compound	space group	system	functional	remark	result
ScZrAg4Ga2	P-6m2	-	MACE-MPA-0 (machine-learned potential)	-	elastic tensor component C44 32.53 GPa; Hill-averaged Poisson ratio 0.345; polycrystalline longitudinal elastic wave velocity vl 4.332 km s⁻¹; polycrystalline transverse sound velocity 2.109 km s⁻¹; θD from elastic constants 263.9 K
CsAuCl6	R-3	-	r2SCAN	-	atomic volume 29 Å³/atom
TaNiGe	P-6m2	-	MACE-MPA-0 (machine-learned potential)	-	elastic tensor component C44 113.5 GPa; Hill-averaged Poisson ratio 0.347; polycrystalline longitudinal elastic wave velocity vl 5.266 km s⁻¹; polycrystalline transverse sound velocity 2.550 km s⁻¹; θD from elastic constants 352.4 K
magnesium sesquicarbide	#12	+3% biaxial strain in the (100) plane	LDA	without LO-TO splitting	highest optical phonon frequency at Γ 1741 1/cm
HgMg₃Se₄	#215	-	PET-OMAD-S (machine-learned potential)	-	atomic volume 27 Å³/atom
ZnLi₂SiS₄	#31	-	PET-OMat-S+D3(BJ) (machine-learned potential)	without LO-TO splitting	highest optical phonon frequency at Γ 539 1/cm
Mn₂SrC₂	#139	-	HSE06	-	ΔHf 0.3 eV/atom
Ga₃InNAs₃	#8	-	r2SCAN	-	atomic volume 21 Å³/atom